First-principles data

compound & space group & system & method & remark & result & experiment \\
\hline
Ac2O3 & P-3m1 & - & PBEsol & - & min. optical phonon freq. at Γ (imag. as negative) 80.35 cm-1 & - \\
MnSnN$_{2}$ & No. 122 & - & PBEsol+SOC & not the ground state & total magnetic moment per atom 1.2 μB per atom & - \\
CuAuSn & No. 166 & keeping the CuInSn lattice & r2SCAN & - & average nearest-neighbor distance ⟨d$_{NN}$⟩ 2.687 angstrom; average distance from the Au site to its 10 nearest neighbors 2.951 angstrom & - \\
scheelite-type CaMoO4 & I41/a & - & revTPSS & doubtful: it includes the strain energy of another functional's geometry & formation energy -2.5 eV/atom & formation enthalpy = -1546 kJ/mol (tetragonal, 298 K) \\